DFT results

Compound & Symmetry & Functional & Calculated smallest direct gap [eV] & Density [g/cm3] & Energy above the convex hull of competing phases [meV/atom] \\
\hline
Cu$_4$TiS$_4$ & I$\bar{4}$2m, #121 & HSE06 & 2.79 & 4.48 & -63 \\